compound  case  functional  remark  formation energy (charge +1) [eV]
F on O's site in amorphous In2O3  at an O site originally bonded to In at 2.12 Å, In at 2.12 Å, In at 2.18 Å, In at 2.25 Å, Fermi level at the conduction band minimum, against ½F2 and ½O2  HSE  a learned potential made the glass; not checked against measurements; one site in one model  -1.50